Computed values

trigonal Hf3TeS5 (P3m1) | DFT-r2SCAN | net spin moment 0.00 Bohr magnetons per atom
cubic RhPd3Cu4 (Im-3m) | DFT-r2SCAN | formation energy -0.03 eV per atom
CoAl2CrO6 (R3) | r2SCAN+U | shear modulus G 145 GPa | Young modulus 363 GPa
BaZnSi (P63/mmc) | r2SCAN+rVV10 | mass density 4.82 g/cm³ | signed distance to the hull of all other phases (positive above) -22 meV/atom | atomization energy per atom 3.38 eV per atom | DOS at the Fermi level 0.22 per eV per atom